At the HSE06 on r2SCAN geometries level, an O atom (bonded to 2 In, 1 Ga and 1 Zn at 1.90 to 2.21 Å) in non-crystalline In–Ga–Zn oxide with [In]:[Ga]:[Zn] = 3:2:1 (defect-free, melt-quenched sample 3) (remark: such values missed their lab check; a learned potential made the glass) shows a C_Q(¹⁷O) of 2.85 MHz. At the RPBE on rescaled rev-vdW-DF2 geometries level, a substitutional Sc impurity at a lattice site 4.3 Å beneath the (111) surface of Rh (remark: the same calculation in rev-vdW-DF2 missed its lab check on pure metals) shows an energy to replace one rhodium atom with scandium using the elemental solids as reservoirs of -1.87 eV. At the level of a collision-limit estimate on ωB97M(2)//PBE0-D3(BJ), the gas-phase reaction [ZnMe(OEt)]2 → 2 ZnMe(OEt) (remark: not checked against measurements) shows a log10 k_∞ (s⁻¹), upper bound, 200 °C of 1.5, a log10 k_∞ (s⁻¹), upper bound, 300 °C of 4.5 and a log10 k_∞ (s⁻¹), upper bound, 400 °C of 6.6. According to PBEsol ΔSCF on r2SCAN+rVV10 geometries, a surface N atom (bonded to H and 3 Ti, and to Zr of the adsorbate; 0.1 Å above the adsorbate-free surface's top heavy atom; one of 2 alike) beside the adsorbed product of the step N-H* + Zr(NMe2)4 → N-Zr(NMe2)3* + HNMe2 on fully NH-covered TiN(111), with NH on the N sites that continue the bulk lattice (coverage 1.08 × 10¹⁴ cm⁻²) (remark: its lab check passed, but had no case like this; an idealized termination; the product may have lower forms) has a N 1s core-level binding energy relative to E_F (calibrated against one experimental peak) of 397.01 eV and a N 1s relative binding energy (substrate line set to zero) of -0.42 eV. According to r2SCAN, Al substituting for Ga near the pseudomorphic Al0.25Ga0.75N/GaN(0001) interface (1.6 Å into the GaN from interface 2, the N face, (000-1), of GaN against Al0.25Ga0.75N, at a site bonded to 4 N, Fermi level at the VBM of GaN, against fcc Al and α-Ga) (remark: one site in one model; not checked against measurements) has a formation energy of the 0 charge state of -1.92 eV. According to rev-vdW-DF2//r2SCAN+rVV10, the reaction Cl* → Cl(g) (desorption of a radical) at a surface C atom on otherwise H-covered diamond(001)-2×1 (neighbouring C site occupied by H, cell area 1.01 nm²) (remark: not checked against measurements) has a desorption energy (E_des) of 4.05 eV. According to harmonic transition-state theory on RPBE//rev-vdW-DF2, the reaction MoH2Cp2* + H* → MoH2(Cp)* + CpH* on Mo(110) precovered with 4.6 H per nm² (1.75 nm² cell) (remark: an adsorbate's ring lies on the surface, and has nearly left its metal; the barrier may be too low, as DFT didn't follow the whole path; DFT didn't follow the whole path; may be too fast, as any rise to the separated fragments isn't counted) has a log10 of the forward rate constant in s⁻¹ at 200 °C, per site at unit coverages of 0.8 and a log10 of the forward rate constant in s⁻¹ at 300 °C, per site at unit coverages of 2.9. According to harmonic transition-state theory on optB88-vdW//rev-vdW-DF2, the reaction CH3CH2OH* → CH3CHOH* + H* on Ir(111) precovered with 7.8 Cl per nm² (1.03 nm² cell) (remark: the same calculation in rev-vdW-DF2 missed its lab check on clean surfaces' barriers; the layer rearranges into a higher form than its reference, and a lower one may exist; the search may have missed a lower arrangement of the layer; the barrier may be too low, as DFT didn't follow the whole path) has a 200 °C forward rate constant, log10(k/s⁻¹) of 3.0, a 300 °C forward rate constant, log10(k/s⁻¹) of 4.7 and a 400 °C forward rate constant, log10(k/s⁻¹) of 5.9. According to rev-vdW-DF2, the elementary reaction cyclo[C(CH2)CCHCHCH]_ads → cyclo[C(CH2)CCCHCH]_ads + H_ads over Al-terminated D023-type ZrAl3(110) (remark: this method missed its lab check) has an activation energy from the adsorbed reactant of 1.20 eV. According to r2SCAN ΔSCF on r2SCAN+rVV10 geometries, a Cl atom (in Cl5W; bonded to W; Cl-W 2.31 Å) of reacted WCl6 (split into Cl5W (on O and Zr) and Cl (on Zr)) on ZrO2(-111) (monoclinic, clean surface) (coverage 0.75 × 10¹⁴ cm⁻²) (remark: not checked against measurements; other products may be lower; less sure, as electrons probably drifted into a level that the hole pulls down) has a Cl 2p3/2 binding energy shift relative to Cl bonded to W in gas-phase WCl6 of -1.47 eV and a screening contribution to the Cl 2p3/2 binding energy shift with respect to Cl bound to W in gaseous WCl6 of -1.02 eV. At the ωB97M-V//ωB97X-D3(BJ) level, the gas-phase insertion ScCp2Cl + SiH2 → Sc(SiH2Cl)Cp2 (remark: this method missed its lab check on transition metals' reaction enthalpies; the bond is only partly broken in the product) shows a molar reaction enthalpy Δ_rH at T = 298 K of -163.0 kJ mol⁻¹, a ΔG of reaction at 100 °C and 1 bar of -99.4 kJ mol⁻¹, a ΔG of reaction at 200 °C and 1 bar of -82.3 kJ mol⁻¹, a ΔG of reaction at 300 °C and 1 bar of -65.4 kJ mol⁻¹ and a ΔG of reaction at 400 °C and 1 bar of -48.6 kJ mol⁻¹. According to r2SCAN+rVV10, the reaction Sr-O + HCl → Sr-Cl + H-O of one molecule with one Sr-O bond in non-crystalline SrTiO3 (one site picked for a low TS, d(Sr–O) = 2.48 Å, CN(attacked Sr) = 7 O, CN(leaving O) = 1 Ti + 3 Sr, angles to the bond at O = 96°, 98°, 156°) (remark: this method missed its lab check on reaction energies; a learned potential made the glass; other bonds change too; the search is unsure in glasses with a metal; the molecule falls apart with no barrier; the attacked bond doesn't fully break) has a reaction energy ΔE referenced to the isolated molecule and the bare glass, negative if favorable of -1.92 eV.